First-principles data

an orthorhombic PtSi(100) contact to tetragonal Pb$_{2}$ZrTiO$_{6}$(110) [perovskite (100)] was studied in r²SCAN+rVV10 with HSE06 band edges (remark: this method failed a lab check: a barrier's change between two metals on one substrate), where its Schottky barrier Φ$_{n}$ equals 0.39 eV and its Schottky barrier Φ$_{p}$ equals 2.72 eV. A vacancy on the Hf sublattice in HfBaN$_{2}$ (space group P4/nmm) (in the growth that favours it most) was studied in r²SCAN with HSE06 band edges, where its formation energy with the Fermi level at midgap equals 5.15 eV. Within r2SCAN meta-GGA, PbSe$_{2}$O$_{5}$ (space group P2$_{1}$/c) is found to have an rms displacement u$_{rms}$ of Pb along [100] at T = 298 K of 0.132 Å, an rms vibrational amplitude of Pb in the b direction at 298 K of 0.128 Å, a u$_{rms}$ of Pb along c at 298 K of 0.120 Å, an rms displacement u$_{rms}$ of Se along [100] at T = 298 K of 0.107 Å, an rms vibrational amplitude of Se in the b direction at 298 K of 0.112 Å and a u$_{rms}$ of Se along c at 298 K of 0.112 Å. AuLaSrSi$_{3}$ (space group Fmmm) was studied in r2SCAN meta-GGA, where its EFG asymmetry (La) equals 0.01. Within r²SCAN + SOC, holes in InS (space group P63/mmc) is found to have a 600 K Seebeck coefficient when doped to 1e+21 carriers per cubic centimeter of 54 μV/K. Within r2SCAN meta-GGA, La$_{4}$SbN$_{2}$ (space group Cmcm) is found to have a net spin moment of 0.00 μB per atom. Within r²SCAN+rVV10 shifted to the HSE06 gap, NdSe$_{2}$ (space group P2$_{1}$/c) (remark: 4f levels left out) is found to have an optical absorption coefficient for vertical transitions at a wavelength of 589 nm of 43 per μm. The 193Ir Mössbauer parameters of IrRh$_{3}$ (space group P4/mmm) was studied in r2SCAN meta-GGA, where its electric quadrupole splitting at the iridium nucleus equals 0.12 mm/s, its EFG V$_{zz}$ (Ir) equals 0.81 ×10²¹ V/m² and its EFG asymmetry (Ir) equals 0.00. Electrons in D023 HfAl3 (space group I4/mmm) was studied in r²SCAN + SOC (remark: The undoped crystal's own electrons and holes change the coefficient by 10 μV/K or more up to 10²¹ per cm³ at 300 K, up to 10²¹ at 600 K and up to 10²¹ at 900 K, and the second set's often at heavier doping and lower temperature too. Those values, of which some even have their sign reversed, hang on the overlap, and on giving electrons and holes the same relaxation time), where its 300 K Seebeck coefficient when doped to 1e+21 carriers per cubic centimeter equals 1 μV/K. IrMgSr$_{3}$O$_{6}$ (space group R$\bar{3}$c) was studied in r2SCAN meta-GGA, where its EFG V$_{zz}$ (Ir) equals -26.4 ×10²¹ V/m², its EFG asymmetry (Ir) equals 0.28, its Ir quadrupolar coupling constant C$_{Q}$ (absolute value) equals 520 MHz and its highest-frequency Ir NQR line equals 263 MHz. VIrGa (space group Cmcm) was studied in r2SCAN meta-GGA, where its Ir quadrupolar coupling constant C$_{Q}$ (absolute value) equals 99.9 MHz and its highest-frequency Ir NQR line equals 51.9 MHz. Within r2SCAN meta-GGA, SrMg(CO3)2 (space group R-3) (at 300 K) is found to have an a-axis lattice thermal conductivity of 3.1 W/m-K, a phonon thermal conductivity along b of 3.1 W/m-K and a c-axis phonon thermal conductivity k$_{ph}$ of 2.2 W/m-K. Within r²SCAN + SOC, La$_{21}$Mn$_{8}$C$_{12}$Bi$_{7}$ (space group Fm$\bar{3}$m) is found to have a magnetocrystalline anisotropy energy per unit volume of 0.17 MJ/m³ and an E$_{MAE}$ of 0.15 meV per magnetic atom. Within HSE06 + SOC, InYBa$_{2}$Se$_{5}$ (space group Cmc2$_{1}$) is found to have an intrinsic electrical conductivity in the a direction divided by the relaxation time at 900 K of 4.4e-05 ×10¹⁸ per Ω m s, a σ$_{b}$/τ (undoped, 900 K) of 1.6e-05 ×10¹⁸ per Ω m s and a conductivity-to-relaxation-time ratio (undoped, c direction, 900 K) of 2.6e-05 ×10¹⁸ per Ω m s. Mn on Be's site in Be2Si2As3P (space group C2) (in the growth that favours it most) was studied in r²SCAN with HSE06 band edges (remark: further charges may be stable), where its defect formation energy ΔH$_{D}$,q (q = +2, E$_{F}$ = E$_{V}$) equals 1.21 eV, its defect formation energy ΔH$_{D}$,q (q = +1, E$_{F}$ = E$_{V}$) equals 0.68 eV and its defect formation energy ΔH$_{D}$,q (q = 0, E$_{F}$ = E$_{V}$) equals 0.66 eV. amorphous Sb37Se51S12 was studied in r²SCAN+rVV10, where its mean coordination number ⟨r⟩ equals 2.460. Ba$_{2}$Sc$_{2}$B$_{4}$O$_{11}$ (space group C2/c) (at 300 K) was studied in r2SCAN meta-GGA, where its κ$_{L}$ ∥ a (within one 100 nm grain) equals 1.7 W/m-K, its phonon thermal conductivity in the b direction inside one 100 nm grain equals 1.4 W/m-K and its single-grain lattice thermal conductivity κ$_{l}$ (c axis, 100 nm grain) equals 1.6 W/m-K. Sr2Ni2Ge (space group R-3m) was studied in r²SCAN+rVV10, where its density of states at the Fermi level equals 0.60 per eV per atom. Within r²SCAN with HSE06 band edges, interstitial O in CsScMo2O8 (space group P-3m1) is found to have a PL peak position for radiative hole capture by the -1 charge state of 0.93 eV and a PL band width W(300 K) for hole capture by the -1 state of 0.90 eV. A statistically disordered mixed crystal of Ba$_{2.688}$Sr$_{0.312}$GeO (space group Pnma) was studied in HSE06 hybrid DFT, where its calculated electronic band gap E$_{g}$ with SOC included equals 0.56 eV and its calculated E$_{g}$ bowing factor equals 0.24 eV. KV$_{2}$O$_{13}$I$_{3}$ (space group Ima2) (on the r2SCAN structure) was studied in G0W0 from r²SCAN, plus r²SCAN's shift by spin-orbit coupling, where its calculated lowest direct bandgap equals 3.09 eV. Within r²SCAN with HSE06 band edges, P on Si's site in wadsleyite (Mg2SiO4) (space group Imma) (in the growth that favours it most) is found to have a defect formation energy ΔH$_{D}$,q (q = +1, E$_{F}$ = E$_{V}$) of -2.63 eV, a defect formation energy ΔH$_{D}$,q (q = 0, E$_{F}$ = E$_{V}$) of 3.20 eV and a defect formation energy ΔH$_{D}$,q (q = -1, E$_{F}$ = E$_{V}$) of 7.18 eV. Within GW (G0W0 from r²SCAN), ZnO (space group P3m1) is found to have a calculated energy band gap of 3.03 eV. Experiment gives ZnO (hexagonal) a band gap of 3.2 eV (300 K, direct). Within r2SCAN meta-GGA, Ti3Te4 (space group C2/m) is found to have a total spin magnetization with SOC of 3.98 μB per formula unit. Cu2ZnSnTe2Se2 (space group C2) was studied in r²SCAN+rVV10, where its one-dimensional rms displacement of Cu atoms at 298 K equals 0.132 Å, its one-dimensional rms displacement of Zn atoms at 298 K equals 0.120 Å, its one-dimensional rms displacement of Sn atoms at 298 K equals 0.103 Å, its one-dimensional rms displacement of Te atoms at 298 K equals 0.104 Å and its one-dimensional rms displacement of Se atoms at 298 K equals 0.105 Å. Within r²SCAN + SOC, Pt$_{9}$FeV$_{2}$ (space group P4/mmm) is found to have a magnetocrystalline anisotropy energy per unit volume of 5.07 MJ/m³ and an E$_{MAE}$ of 1.9 meV per magnetic atom. Sc$_{4}$PbC$_{2}$Bi (space group P$\bar{6}$m2) was studied in r2SCAN meta-GGA, where its VLT (10 nm film) equals 29 %. Hf-site Nb in Hf$_{3}$O$_{3}$N$_{2}$ (space group Cm) (site 2a at 0.73 0 0.88, in the growth that favours it most) was studied in r²SCAN with HSE06 band edges (remark: further charges may be stable), where its formation energy with the Fermi level at midgap equals 0.41 eV. Within r²SCAN + SOC, conduction electrons in Sn$_{4}$CaTe$_{5}$ (space group Immm) (remark: The undoped crystal's own electrons and holes change the coefficient by 10 μV/K or more up to 10¹⁸ per cm³ at 600 K and up to 10¹⁹ at 900 K, and the second set's often at heavier doping and lower temperature too. Those values, of which some even have their sign reversed, hang on the gap, and on giving electrons and holes the same relaxation time. r2SCAN usually makes a gap too narrow. HSE06 gives these bands a gap of 0.40 eV) is found to have a peak relaxation-time-normalized power factor at 600 K with S at least 100 μV K⁻¹ in absolute value of 56 ×10¹⁰ W/(m K² s). Within r2SCAN meta-GGA, Co$_{7}$Dy$_{2}$B$_{3}$ (space group P6/mmm) is found to have a free-carrier plasma frequency of 2.17 eV, an rms electron group velocity at E$_{F}$ of 2.38 ×10⁵ m/s, an electrical resistivity times electron MFP of 28.3 ×10⁻¹⁶ Ω m², a lowest free-carrier plasma energy of 1.86 eV, a ħω_p (max) of 2.69 eV and a resistivity–mean free path product along the best axis of 23.3 ×10⁻¹⁶ Ω m². the amorphous SiO$_{2}$–Nb$_{3}$Zr interface was studied in r2SCAN meta-GGA (remark: a learned potential made the glass; the effective work function missed its lab check), where its unrelaxed work of separation equals 2.183 J m-2. Within r²SCAN + SOC, ScCo6Si4 (space group P-6m2) is found to have a magnetocrystalline anisotropy energy per unit volume of 0.014 MJ/m³ and an E$_{MAE}$ of 0.0038 meV per magnetic atom.